With MVS, we obtain for HgTeSe2 (C2/m) a calculated energy gap of 0.98 eV.
With DFT-PBEsol, we obtain for IrCo2Ni3Si6 (Pmm2) a DOS near E$_F$ (about ±0.4 eV) of 0.373 states/eV per atom, a spin polarization around the Fermi energy of -14.76 % and a maximum spin magnetic moment on a single atom of 0.383 μB.
Calculations on RhPd5 (P4/mmm) with AM05 yield a DOS near E$_F$ (about ±0.2 eV) of 2.029 states/eV per atom.
Calculations on ordered Mg$_3$In$_{0.5}$Al$_{0.5}$ (P4/mmm) with sX-LDA yield a DOS near E$_F$ (about ±0.4 eV) of 0.383 states/eV per atom.
With DFT-HSE06, we obtain for the (0001) surface of IrCo2Al4 (R-3m) (6.5 Å film) a calculated energy gap of 0.00 eV.
Calculations on a neutral Ge antisite on the Nb site (Ge$_{\mathrm{Nb}}$) in NbRu$_3$Ge$_2$ (P4/mmm) (24-atom cell, chemical potentials of the pure elements) with DFT-r2SCAN (remark: doubtful) yield a formation energy of -0.02 eV.
Calculations on the (100) surface plane of Ba$_4$Sr$_4$Ca$_5$ (I4/m) (14.8 Å thin film) with r2SCAN+D3(BJ) yield a DOS near E$_F$ (about ±0.2 eV) of 1.360 states/eV per atom.
Calculations on a neutral vacancy on the Te sublattice (V$_{\mathrm{Te}}$) (next to 3 Cu and 1 In) in CuInTe$_2$ (R3m) (28-atom cell, chemical potentials of the pure elements) with r2SCAN+D3(BJ) (remark: doubtful: it includes the strain energy of another functional's geometry) yield a formation energy of 1.52 eV.
Calculations on the (100) surface plane of AlHfNbO$_6$ (P4$_2$nm) (4.7 Å thin film) with DFT-r2SCAN yield a conduction band minimum below the vacuum level of 4.14 eV.
With HSE12, we obtain for the (10$\bar{1}$0) surface plane of CsKNa$_2$Te$_2$ (P$\bar{3}$m1) (4.6 Å thin film) a calculated energy gap of 1.79 eV.
With r2SCAN+rVV10, we obtain for the (010) surface plane of CaSn$_2$Se$_3$ (C2/m) (12.7 Å thin film) a calculated energy gap of 0.70 eV.
With DFT-HSE06, we obtain for the (100) surface of MoRu4Al3 (I4/mmm) (4.2 Å film) a DOS near E$_F$ (about ±0.2 eV) of 0.530 states/eV per atom.
Calculations on KBaSb (F$\bar{4}$3m) with LAK yield a calculated minimum direct energy gap of 1.677 eV.
With r2SCAN+rVV10, we obtain for a neutral vacancy on the Zr sublattice (V$_{\mathrm{Zr}}$) in In$_2$MnZr$_2$S$_6$ (C2/m) (33-atom host supercell) (remark: not the ground state; doubtful: the moment doesn't fit the electron count, so bands are partly filled on this k-mesh) a net spin magnetization integrated over the cell of 11.22 μB and a maximum spin magnetic moment on a single atom of 4.083 μB.
Calculations on the (010) surface of Pt3Si (C2/m) (11.7 Å film) with DFT-r2SCAN yield a DOS near E$_F$ (about ±0.2 eV) of 0.459 states/eV per atom.
Calculations on the (110) surface plane of Sr$_2$Si (Pnma) (8.6 Å thin film) with PBEsol+D3(BJ) (remark: doubtful: it includes the strain energy of another functional's geometry) yield a surface energy of 1.02 J m-2.
With DFT-r2SCAN, we obtain for S-site O (O$_{\mathrm{S}}$) in pyrite-type CoPS (1 of 8 replaced) a calculated largest gap near E$_F$ of 1.074 eV and a calculated electronic gap between occupied and empty levels of 1.074 eV. Experimentally, undoped CoPS (pyrite-type derivative, tetragonal) has a band gap of 0.4 eV (298 K).
Calculations on a neutral vacancy on the Ba sublattice (V$_{\mathrm{Ba}}$) (site 3 of 3) in KBa$_3$Nb$_4$O$_{12}$ (P4/mmm) (40-atom cell, chemical potentials of the pure elements) with PET-OMAD-S (machine-learned potential) yield a formation energy of 3.31 eV.
With DFT-r2SCAN, we obtain for CuInSn (P4$_2$/mmc) a DOS near E$_F$ (about ±0.2 eV) of 0.328 states/eV per atom.
With DFT-HSE06, we obtain for Fe substituting for Ni in NiWO4 (P2/c) (1 in 4) (remark: doubtful) a calculated largest gap near E$_F$ of 1.181 eV. When undoped NiWO4 (wolframite, P2/c) is measured, the band gap is 2.97 eV.
With MS-PBEl, we obtain for Ag$_3$Ga$_2$ (R$\bar{3}$) (remark: doubtful) a DOS near E$_F$ (about ±0.4 eV) of 0.252 states/eV per atom.
With PET-OMat-S (machine-learned potential), we obtain for Ta2VW3 (P4/mmm) a B$_0$ of 238 GPa.
With vdW-DF-C09, we obtain for Ni5Ga6 (Immm) a DOS near E$_F$ (about ±0.4 eV) of 0.421 states/eV per atom.
With DFT-PBEsol, we obtain for a neutral Mn-on-Fe antisite in Ti3MnFe2 (P4/mmm) (24-atom cell, from the pure elements) a formation energy of 0.38 eV.